Computed values

1. all-amorphous Al2O3-on-InGaZnO4 stack, Al atom (bonded to 4 O at 1.77 to 1.85 Å and 1 Cl at 2.36 Å; bonded to the added Cl; 0.3 Å into the amorphous InGaZnO4 from the interface) at an O vacancy with added 2 Cl (charge 0; 0.4 Å into the amorphous InGaZnO4 from the interface) in a stack: r²SCAN ΔSCF on HSE06 geometries (remark: atoms' shifts narrowly missed their lab check; one small model of the interface; includes a wider rearrangement of the stack; the frozen core made Al's shifts 12% off in test molecules) Al 2p chemical shift relative to the same atom in the absence of the defect 0.17 eV